Computed values

When Sr2Ca2As2O (space group Cmm2) ((100) plane strained biaxially by -1%) is calculated with DFT-PBEsol, the me* is 0.25 m_e.

We ran SCAN on Cu2InAlO4 (space group P-3m1) and found that its me* is 0.55 m_e.

We ran DFT (LDA) on PbFCl-type CaFCl and found that its me* is 0.68 m_e.

We ran DFT-PBE on beta-Mg3As2 (space group P-3m1) (+1% biaxial strain in the (10-10) plane) (remark: doubtful: the k-points may have missed a band edge, or a crossing of bands) and found that its me* is 0.26 m_e.

We ran DFT-r2SCAN on CdZn3SSe3 (space group R3m) (+2% uniaxial strain along [1-100]) and found that its me* is 0.13 m_e.

When Mg3CdZn2Se6 (space group P3m1) is calculated with DFT-PBEsol, the me* is 0.12 m_e.

When PbSiS4 (space group I-4) is calculated with DFT-PBEsol, the me* is 0.59 m_e.

When Ba2Na2CS (space group P-6m2) is calculated with DFT-r2SCAN, the me* is 0.26 m_e.

When SiGe (space group P21/m) (+2% biaxial strain in the (001) plane, other dimensions held) is calculated with DFT-PBE, the me* is 0.14 m_e.

When HfSiC2 (space group P6_3mc) (+1.6% (0001) biaxial strain, out-of-plane dimension fixed) is calculated with DFT-PBEsol, the me* is 0.33 m_e.

We ran PBEsol+SOC on KScF4 (space group I-4m2) and found that its me* is 2.12 m_e.

When Sb2Ti2O7 (space group Fd-3m) is calculated with RPBE, the me* is 0.74 m_e.

We ran DFT-PBEsol on MgZn5Se3Te3 (space group P3m1) ([11-20]–[0001] shear strain: +3.38%) and found that its me* is 0.12 m_e.

We ran DFT-PBE on InGa2AlS6 (space group R3) and found that its me* is 0.09 m_e.

When Mo4SSeTe6 (space group Pm) (+1.5% uniaxial strain along [010], other dimensions held) is calculated with DFT-r2SCAN, the me* is 0.64 m_e.

We ran DFT-PBE on GaBP2 (space group R3m) and found that its me* is 0.33 m_e.

We ran LAK on a 2D sheet of BiSb5Te9 and found that its me* is 0.11 m_e.

When ordered CdSe0.5Te0.5 (space group Cm) ((001) plane strained biaxially by +1%) is calculated with DFT-PBEsol, the me* is 0.05 m_e.

We ran DFT-PBE on HgSO4 (space group F-43m) (external pressure of 4 GPa) and found that its me* is 0.46 m_e.

We ran DFT-r2SCAN on BaCaTi2O6 (space group Amm2) and found that its me* is 0.76 m_e.

When SiGe5N8 (space group Pm) is calculated with RPBE, the me* is 0.32 m_e.

When AlB2N3 (space group Cm) is calculated with mBJ, the me* is 1.12 m_e.

When ZrSnGeSi3N8 (space group R3m) (+2.4% axial strain along [0001] at fixed cross-section) is calculated with GLLB-SC, the me* is 0.20 m_e.

When chalcopyrite MgSiP2 ((001) plane strained biaxially by +1.5%) is calculated with PBE+D3, the me* is 0.36 m_e.

We ran PBE+rVV10L on Pb2HfTiO6 (space group P4/mmm) (remark: doubtful) and found that its me* is 0.75 m_e.

When SbSe2 (space group C2/c) is calculated with DFT-PBEsol (remark: doubtful: the gap is so narrow that the bands may be inverted), the me* is 0.11 m_e.

We ran DFT-r2SCAN on PbHg2SeTe2 (space group Imm2) (constrained to the PbCd2SeTe2 lattice) (remark: doubtful) and found that its me* is 0.21 m_e.

When ScSi2NbO8 (space group I-4m2) is calculated with DFT-PBEsol, the me* is 1.88 m_e.

When Cd4Mn2Se3Te3 (space group Pm) is calculated with RPBE (remark: doubtful: the gap is so narrow that the bands may be inverted), the me* is 0.05 m_e.

When In2Cd3SnO8 (space group Cm) is calculated with DFT-r2SCAN, the me* is 0.16 m_e.

When MnCdB4H16 (space group Cmm2) is calculated with DFT-PBEsol (remark: doubtful), the me* is 3.32 m_e.

When Hf2GeSiO8 (space group I-4) is calculated with DFT-r2SCAN, the me* is 1.35 m_e.